Computed values

| crystal | space group | system | functional | remark | energy of substitution [eV] |
|---|---|---|---|---|---|
| BaAlSi | P-6m2 | Ca substituting for Ba, 1 in 8 | PET-MAD-S 1.6 (machine-learned potential) | - | 0.4 |
| ordered HfTa1.5Nb0.5C3 | P2/m, no. 10 | Mo(Ta) defect (site 1 of 2), substitution level 1/6 | DFT-LDA | doubtful: it includes the strain energy of another functional's geometry | 1.7 |
| cadmium diarsenide | I4122, no. 98 | In(Cd) defect, substitution level 1/8 | SCAN | doubtful: it includes the strain energy of another functional's geometry | 0.3 |
| spinel MgRh2O4 | Fd-3m, no. 227 | In(Mg) defect, substitution level 1/8 | SevenNet-0 (machine-learned potential) | - | 2.5 |
| 6H-SiC | P63mc | Al substituting for Si (site 3 of 3), 1 in 24 | RPBE | doubtful: it includes the strain energy of another functional's geometry | 1.5 |
| ordered Mg0.625Hg0.375 | P63/mcm, no. 193 | Al(Hg) defect, substitution level 1/12 | DFT (PBE) | doubtful | 0.6 |
| Mo2Pt4NiSi5 | Pm, no. 6 | Sb(Si) defect (site 5 of 5), substitution level 1/10 | PET-OMAD-S (machine-learned potential) | - | 0.8 |
| ordered Ga0.25Al0.75P0.5As0.5 | Pm, no. 6 | Pb(Ga) defect, substitution level 1/4 | PBEsol+D3(BJ) | doubtful: it includes the strain energy of another functional's geometry | 1.7 |
| Ti2CN | I41/amd, no. 141 | P(N) defect, substitution level 1/8 | r2SCAN meta-GGA | - | 3.8 |
| LiFeP | P4/nmm, no. 129 | Pt(Fe) defect, substitution level 1/8 | r2SCAN meta-GGA | - | -0.6 |
| ordered AlTe0.5Se0.25S0.25 | P3m1, no. 156 | Ge(Al) defect (site 2 of 4), substitution level 1/16 | PBE+D3(BJ) | - | 1.5 |
| Ge2SbGaTe4Se | P3m1, no. 156 | Bi(Sb) defect, substitution level 1/4 | DFT-LDA | doubtful: it includes the strain energy of another functional's geometry | -0.1 |